| Compound | Symmetry | System | Theory | net magnetic moment μ [μB/atom] |
|---|---|---|---|---|
| orthorhombic Hf2WVO8 | Cmmm | +2% biaxial strain in the (100) plane | DFT (r2SCAN) | 0.25 |